DFT results

When the etch step (*O)3SiH + HF(g) + NH3(g) → (*O)3SiF + H2(g) + NH3(g) (HF replacing H, with NH3 as the proton's relay) on α-cristobalite SiO2(101) with 4.9 Si-H per nm² (1.63 nm² cell) is calculated with rev-vdW-DF2//r²SCAN+rVV10 (remark: r2SCAN+rVV10 missed its lab check on barriers; a higher saddle may lie on the way; the saddle covers only a later part of the step; the saddle covers only part of the step), the reverse barrier (from the adsorbed products) is 1.38 eV.